DFT results

compound	space group	system	functional	remark	result
C$_{9}$H$_{7}$P$_{3}$	P$\bar{1}$, triclinic	+2% (001) biaxial strain	SCAN+rVV10	-	calculated E$_{gap}$ 1.42 eV
ordered Al$_{0.625}$Ga$_{0.375}$P$_{0.5}$As$_{0.5}$	Cm, monoclinic	-	PBEsol	-	incompressibility 71 GPa
HfTi3N2	P4mm	+0.75% uniaxial strain along [001]	PET-MAD-S 1.6 (machine-learned potential)	-	average volume per atom 13.0 Å3/atom
3R-InAgO$_{2}$	-	applied [1$\bar{1}$00]–[11$\bar{2}$0] shear of +1.12%	r²SCAN	-	energy difference ΔE with respect to the unstrained lattice 0.339 meV per atom; σ$_{shear}$ 0.588 GPa
Pb$_{3}$Zn$_{3}$SeTe$_{5}$	P2/m, monoclinic	-	r²SCAN	-	lattice parameter a 7.514 Å; b lattice parameter 4.337 Å; length of lattice vector c 10.42 Å; calculated density 7.512 g/cm³; mean NN distance 2.890 Å; cell angle beta (conventional cell) 92.25 degrees
Ta5AgIn4	P4/mmm	at 4 GPa	PBEsol	doubtful	reflectance at 589 nm 51.10 %; n(589 nm) 2.617; extinction coefficient at 589 nm 2.886
Sc$_{2}$SiSe	R$\bar{3}$m, rhombohedral	fixed Sc$_{2}$SiS cell	r²SCAN	-	mean NN distance 2.662 Å; mean distance d$_{avg}$ of the 6 nearest atoms from the Se site 2.724 Å
Hf$_{3}$TaSiGe	Aem2, orthorhombic	-	optB86b-vdW	doubtful: it includes the strain energy of another functional's geometry	ΔE relative to the C2 configuration -2.519 meV per atom
YbHg2P2	P-3m1	-	r²SCAN	-	C$_{44}$ 17.05 GPa; Poisson's ratio ν$_{H}$ in the Hill approximation 0.322; longitudinal acoustic velocity (polycrystalline average) 3.199 km s⁻¹; aggregate shear-wave velocity V$_{S}$ 1.641 km s⁻¹; θ$_{D}$^el 194.6 K
Kr	Im-3m	at 2 GPa	LDA	-	average volume per atom 32.5 Å3/atom
LaInSe$_{2}$	R3m, rhombohedral	-	PET-OMAD-S (machine-learned potential)	-	C$_{44}$ 16.51 GPa; Poisson's ratio ν$_{H}$ in the Hill approximation 0.370; longitudinal acoustic velocity (polycrystalline average) 2.995 km s⁻¹; aggregate shear-wave velocity V$_{S}$ 1.358 km s⁻¹; θ$_{D}$^el 146.3 K
Ta$_{2}$GaSe$_{2}$	R$\bar{3}$m, rhombohedral	-	r2SCAN+D3(BJ)	-	calculated E$_{gap}$ 0.00 eV
CrAsS$_{4}$	C2/m, monoclinic	initial structure: C2/m, variant 2	TASK	-	DOS near E$_{F}$ (about ±0.2 eV) 0.261 states/eV per atom; spin polarization near E$_{F}$ 58.09 %; maximum local spin moment 3.083 μ_B
ordered SnSe$_{0.75}$Te$_{0.25}$	Cmmm, orthorhombic	-	mBEEF	-	average volume per atom 28.4 Å3/atom
SrCuTeO$_{6}$	P$\bar{3}$1c, trigonal	-	SevenNet-l3i5 (machine-learned potential)	-	G$_{Hill}$ 36.06 GPa; isotropic Young's modulus in the Voigt–Reuss–Hill (VRH) scheme 95.01 GPa; highest Γ-point phonon frequency of the simulation cell 651.7 cm⁻¹; ΔE relative to the P312 configuration -0.223 meV per atom; Poisson's ratio ν$_{H}$ in the Hill approximation 0.318; longitudinal acoustic velocity (polycrystalline average) 5.230 km s⁻¹
BeTl2GeTe4	I-42m	I-42m order with 100% unlike pairs	PET-MAD-S 1.6 (machine-learned potential)	-	average volume per atom 30.5 Å3/atom
Ti$_{2}$Mo$_{5}$	C2/m, monoclinic	-	HSEsol+SOC	-	DOS near E$_{F}$ (about ±0.2 eV) 0.629 states/eV per atom
ThCr2Si2-type BaRh2As2	I4/mmm	-1% uniaxial strain along [001]	WC	-	DOS near E$_{F}$ (about ±0.2 eV) 0.709 states/eV per atom; energy difference ΔE with respect to the unstrained lattice 0.389 meV per atom; uniaxial stress σ (positive in tension) -0.539 GPa
C$_{4}$Br$_{4}$S$_{3}$	P$\bar{1}$, triclinic	-	rVV10	-	lowest optical-branch frequency at the BZ center (negative for an imaginary mode) 26.20 cm⁻¹
TaPd$_{5}$Si	P4/mmm, tetragonal	-	PBEsol	-	average volume per atom 15.0 Å3/atom
LiGaSe$_{2}$	P4/nmm, tetragonal	ordered Pccm structure with 0% unlike-atom pairs	RPA@r2SCAN	-	enthalpy of formation -0.57 eV/atom
MgGa6Al	P4/mmm	at 5 GPa	PBEsol	-	average volume per atom 16.3 Å3/atom
Li$_{3}$BiSe$_{4}$	I$\bar{4}$2m, tetragonal	-	PBEsol	-	strong-absorption onset (α = 10 μm⁻¹) 0.979 eV; reflectance at 589 nm 23.85 %; n(589 nm) 2.051; extinction coefficient at 589 nm 1.210; n(193 nm) 2.349; extinction coefficient at 193 nm 1.390
Ta$_{11}$Mo	Immm, orthorhombic	-	HSE06	-	DOS near E$_{F}$ (about ±0.4 eV) 0.960 states/eV per atom